Compound, Symmetry, Case, Theory, Remark, Result
(11-20) CuPt3 surface, "R-3m, rhombohedral", slab thickness = 6.8 Å, PBEsol, -, electronic density of states near the Fermi level (within about 0.2 eV) 1.441 states/eV per atom
(001) AuZr2C surface, "Cmcm, orthorhombic", slab thickness = 9.3 Å, PBEsol, -, specific surface energy 1.8 J/m2
SnV2HfS8, "Pm, monoclinic", "2D form, 1-layer slab", LDA, -, magnetic moment 0.2 μB per atom
Ru3Ti2Sc, "P4/mmm, tetragonal", "neutral titanium on the ruthenium site (next to 6 Ru, 4 Sc and 4 Ti), 54-atom supercell", PBEsol, -, electronic density of states near the Fermi level (within about 0.4 eV) 0.487 states/eV per atom
RbCu2I3, Pnma, "(001) surface, 16.6 Å film", PBEsol, -, EA 3.0 eV
In4MgSr5, -, "slab cut parallel to the (110) plane, ca. 9 Å thick, outermost indium exchanged for mercury", PBEsol, doubtful, electronic density of states near the Fermi level (within about 0.2 eV) 0.746 states/eV per atom
SnAl2ZnN4, "Pm, monoclinic", "indium replacing tin, 1 in every 4 substituted", r²SCAN, -, net spin magnetic moment per cell 1 μB; largest local magnetic moment (spin contribution) 0.292 μB
ZnFr2F4, "I4/mmm, tetragonal", "oxygen replacing fluorine (next to 1 Zn), 1 in every 20 substituted", HSE06, doubtful, calculated largest Eg near the Fermi energy 2.907 eV
SnPb7Se8, "P-1, triclinic", "neutral vacancy on the lead sublattice (site 3 of 4), 32-atom supercell, elemental reference states", HSE06, doubtful: it includes the strain energy of another functional's geometry, defect formation energy 1.5 eV
Al4Zr4Te3Se, I4mm, -, PBEsol, -, formation enthalpy -0.3 eV/atom
V3Ti5C2N2, "Cm, monoclinic", "oxygen replacing carbon (next to 3 Ti and 3 V), 1 in every 4 substituted", r2SCAN+D3(BJ), -, substitution energy E_sub -2.8 eV
Cu2MoTi3, "P4/mmm, tetragonal", -, PET-OMat-S (machine-learned potential), -, GH 38.42 GPa; modulus of elasticity (Hill average) 105.1 GPa; C11 182.6 GPa; C12 122.5 GPa; C13 107.2 GPa; C33 159.1 GPa
TiRb2F5, "Immm, orthorhombic", -, PBEsol, -, longitudinal acoustic velocity (polycrystalline average) 4.048 km/s; vt (polycrystal) 2.043 km/s; Debye temperature ΘD from the average sound velocity 258.0 K
TaMoN, Cm, "C substituting for N, 1 in 12", r²SCAN, -, electronic density of states near the Fermi level (within about 0.4 eV) 0.551 states/eV per atom
(001) orthorhombic VYO3 surface, -, slab thickness = 5.2 Å, PET-OMat-S (machine-learned potential), -, specific surface energy 1.3 J/m2
Ruddlesden-Popper barium orthostannate, "I4/mmm, tetragonal", "rhodium replacing tin, 1 in every 5 substituted", r2SCAN+D3(BJ)-ATM, -, net spin magnetic moment per cell 1 μB; largest local magnetic moment (spin contribution) 0.542 μB